{"formula": "TaN (tantalum mononitride)", "sg": "P-6m2, hexagonal", "case": "V_Ta–B complex, B coordinated by 2 N, vacancy formation energy included, B from B₂H₆ releasing H₂, removed Ta referenced to elemental Ta", "xc": "r2SCAN", "remark": "not checked against measurements", "solution energy E_sol excluding zero-point energy [eV]": 5.25, "ZPE-corrected solution energy [eV]": 4.93}
{"formula": "Ta2C", "sg": "P-3m1", "case": "W on Ta's site", "xc": "r2SCAN", "remark": "not checked against measurements", "solution energy of W relative to bulk W and bulk Ta [eV]": 1.00}
{"formula": "amorphous Si₂₈B₂₄N₅₄C₈H₁₀ cell representing SiBCN with 8 at.% H", "case": "one HF molecule, lowest-energy interstitial site of one cell, centre 1.91 Å from the nearest pristine host atom, shortest contact with the host H···N 1.51 Å", "xc": "PBE0-D3(BJ) on r2SCAN+rVV10 geometries", "remark": "not checked against measurements; the glass is a bond-switching model; for the intact gas, which may also react with the glass", "dissolution energy (referenced to the free gas, negative if favorable) [eV]": -0.69}
{"formula": "Al₃Sc (scandium trialuminide)", "sg": "Pm-3m, cubic", "case": "Nb on the Al site (Nb_Al), chemical-potential range limited by precipitation of the pure elements or by vacancies forming spontaneously, without other compounds as competing phases", "xc": "optB86b-vdW on r2SCAN geometries", "remark": "not checked against measurements", "E_sol(Nb), Al-rich, μ_Nb = E_bulk(Nb) [eV]": 1.03, "E_sol(Nb), Sc-rich, μ_Nb = E_bulk(Nb) [eV]": 0.39}
{"formula": "iridium interstitial in amorphous HfO₂", "case": "q = +1 e, Fermi level in mid-gap, arithmetic mean over the global-minimum sites of the cells", "xc": "PBEsol on r2SCAN geometries", "remark": "not checked against measurements; a learned potential made the glass; the glass settled further in some cells", "insertion energy relative to bulk Ir [eV]": 2.65, "solution energy (atomic Ir reference) [eV]": -5.73}
{"formula": "densified vitreous SiO₂", "case": "one CO molecule, lowest-energy site in one cell, centered 2.99 Å from the nearest atom of the pristine glass, shortest O–O contact 2.91 Å", "xc": "rev-vdW-DF2 on r2SCAN+rVV10 geometries", "remark": "not checked against measurements; the glass is a bond-switching model", "dissolution energy (referenced to the free gas, negative if favorable) [eV]": -0.26}
{"formula": "porous organosilicate glass (SiCOH) with two methyl groups to three Si (modelled as Si27C18O45H54)", "case": "one NH3 molecule, at one cell's lowest site, centred 2.67 Å from the nearest atom of the undisturbed glass, closest contact H to H 2.64 Å", "xc": "rev-vdW-DF2 on r2SCAN+rVV10 geometries", "remark": "not checked against measurements; the glass is a bond-switching model", "dissolution energy (referenced to the free gas, negative if favorable) [eV]": -0.33}
{"formula": "NiAl", "sg": "Pm-3m", "case": "Fe on Ni's site", "xc": "r2SCAN", "remark": "not checked against measurements", "solution energy of Fe relative to bulk Fe and bulk Ni [eV]": 0.90}
{"formula": "TiSi₂ (titanium disilicide)", "sg": "Fddd, orthorhombic", "case": "Mn on the Si site (Mn_Si), chemical-potential range limited by precipitation of the pure elements or by vacancies forming spontaneously, without other compounds as competing phases", "xc": "r2SCAN", "remark": "not checked against measurements", "E_sol(Mn), Ti-rich, μ_Mn = E_bulk(Mn) [eV]": 0.46, "E_sol(Mn), Si-rich, μ_Mn = E_bulk(Mn) [eV]": 1.25}
{"formula": "amorphous-phase Zr₂Al₂O₇", "case": "one H2O molecule, lowest-energy interstitial site of one cell, centre 2.37 Å from the nearest pristine host atom, shortest contact with the host H···O 1.56 Å", "xc": "PBE0-D3(BJ) on r2SCAN+rVV10 geometries", "remark": "not checked against measurements; a learned potential made the glass; for the intact gas, which may also react with the glass", "dissolution energy (referenced to the free gas, negative if favorable) [eV]": -0.63}
{"formula": "TiAl₃ (titanium trialuminide)", "sg": "I4/mmm, tetragonal", "case": "Ga on the Ti site (Ga_Ti)", "xc": "optB86b-vdW on r2SCAN geometries", "remark": "not checked against measurements", "solution energy of Ga relative to bulk Ga and bulk Ti [eV]": 2.36}
{"formula": "TiC (titanium monocarbide)", "sg": "Fm-3m, cubic", "case": "Ag on the Ti site (Ag_Ti)", "xc": "r2SCAN", "remark": "not checked against measurements", "solution energy of Ag relative to bulk Ag and bulk Ti [eV]": 7.75}
{"formula": "aluminum interstitial in amorphous AlN", "case": "q = +1 e, Fermi level in mid-gap, arithmetic mean over the global-minimum sites of the cells", "xc": "PBEsol on r2SCAN geometries", "remark": "not checked against measurements; a learned potential made the glass; an electronic state is unsure", "insertion energy relative to bulk Al [eV]": -0.16, "solution energy (atomic Al reference) [eV]": -3.96}
{"formula": "borophosphosilicate glass with three B and two P to 14 Si (modelled as Si28B6P4O75)", "case": "one Ar atom, at one cell's lowest site, centred 3.1 Å from the nearest atom of the undisturbed glass, closest contact Ar to O 3.19 Å", "xc": "PBE0-D3(BJ) on r2SCAN+rVV10 geometries", "remark": "not checked against measurements; the glass is a bond-switching model", "dissolution energy (referenced to the free gas, negative if favorable) [eV]": -0.19}
{"formula": "CuAl2", "sg": "I4/mcm", "case": "Zr on Cu's site, rich limits set by the pure elements or spontaneous vacancies, ignoring other compounds", "xc": "RPBE on r2SCAN geometries", "remark": "not checked against measurements", "E_sol(Zr), Cu-rich, μ_Zr = E_bulk(Zr) [eV]": 1.48, "E_sol(Zr), Al-rich, μ_Zr = E_bulk(Zr) [eV]": 1.03}
{"formula": "amorphous-phase Si₄O₅N₂", "case": "one Kr atom, lowest-energy interstitial site of one cell, centre 2.86 Å from the nearest pristine host atom, shortest contact with the host Kr···O 2.96 Å", "xc": "r2SCAN+rVV10", "remark": "not checked against measurements; a learned potential made the glass", "dissolution energy (referenced to the free gas, negative if favorable) [eV]": 0.03, "vibrational zero-point contribution to the solution energy E_sol [eV]": 0.01}